Within rev-vdW-DF2, the dissociation step *CHCCHCH₂CHC → *CCHCH₂CHC + *CH on the (111) facet of Pt (remark: the saddle has no imaginary mode on a rigid slab) is found to have a TS bond distance of the cleaving C–C bond of 1.90 angstrom, a net QTAIM charge on the adsorbate in the transition state of -0.39 e and a zero-point energy correction to the forward activation energy of -0.06 eV.

scission of surface-bound CHCC into surface-bound CH and C2 on the Si/Ti termination of Ti₅Si₃(0001) was studied in rev-vdW-DF2 (remark: the program warned about an electronic state), where its TS bond distance of the cleaving C–C bond equals 2.39 angstrom, its magnitude of the imaginary frequency at the transition state in the rigid-slab approximation equals 186 cm-1, its net QTAIM charge on the adsorbate in the transition state equals -2.97 e and its zero-point energy correction to the forward activation energy equals -0.05 eV.

the reaction C2H2* → 2 CH* on Si-terminated ZrSi2(021) (axes c < a < b) was studied in rev-vdW-DF2, where its TS bond distance of the cleaving C–C bond equals 2.15 angstrom, its magnitude of the imaginary frequency at the transition state in the rigid-slab approximation equals 320 cm-1, its net QTAIM charge on the adsorbate in the transition state equals -2.54 e and its zero-point energy correction to the forward activation energy equals -0.11 eV.

Within rev-vdW-DF2, the surface step C₂H₅* → CH₃* + CH₂* on aluminum/copper-terminated η2-CuAl(001), cell axes b < c < a is found to have a TS bond distance of the cleaving C–C bond of 2.25 angstrom, a magnitude of the imaginary frequency at the transition state in the rigid-slab approximation of 432 cm-1, a net QTAIM charge on the adsorbate in the transition state of -0.94 e and a zero-point energy correction to the forward activation energy of -0.11 eV.

the reaction CCC* → C2* + C* on Al-terminated D023-ZrAl3(110) was studied in rev-vdW-DF2 (remark: the surface itself rearranges), where its TS bond distance of the cleaving C–C bond equals 2.01 angstrom, its magnitude of the imaginary frequency at the transition state in the rigid-slab approximation equals 388 cm-1, its net QTAIM charge on the adsorbate in the transition state equals -4.20 e and its zero-point energy correction to the forward activation energy equals -0.09 eV.

CCHCHCC* → CCHCHC* + C* on Al/Ru-terminated RuAl(110) was studied in rev-vdW-DF2, where its TS bond distance of the cleaving C–C bond equals 2.06 angstrom, its magnitude of the imaginary frequency at the transition state in the rigid-slab approximation equals 335 cm-1, its net QTAIM charge on the adsorbate in the transition state equals -2.34 e and its zero-point energy correction to the forward activation energy equals -0.05 eV.